First-principles data

| compound | symmetry | functional | remark | result |
|---|---|---|---|---|
| BaInSiH | #156 | HSE06 | - | V/N 23.3 Å³ per atom |
| Sc3Zn2Sn | #123 | PBEsol | - | elastic stiffness c33 109.8 GPa; elastic stiffness c44 59.61 GPa; direction-averaged Drude plasma frequency 2.841 eV; bare in-plane plasma frequency ω_p,ab 3.183 eV; ω_p ∥ c 1.985 eV; orientation-averaged ρλ product 21.79 10⁻¹⁶ Ω m² |
| TiNb5Al2C4 | #156 | PET-OMAD-S (machine-learned potential) | - | Hill shear modulus 112.2 GPa; E_VRH 277.0 GPa; elastic stiffness c11 305.5 GPa; elastic stiffness c12 89.40 GPa; elastic stiffness c13 120.4 GPa; elastic stiffness c33 297.2 GPa |
| GaAlS2 | P-6m2 | r2SCAN+D3(BJ) | - | m_e* 0.69 mₑ |
| CaMgScIn | F-43m | r2SCAN | - | mean density of states in a window of roughly ±0.2 eV centred on E_F 0.585 states/eV per atom; average v_F 3.359 10⁵ m/s |
| MoRu3 | #139 | PBEsol | - | computed E_gap 0.00 eV |
| Cs2AgI | #123 | r2SCAN | - | min. optical phonon freq. at Γ (imag. as negative) 38.29 cm-1 |
| CdZn2STeSe | C2 | PBEsol | doubtful | static k value 11.1 |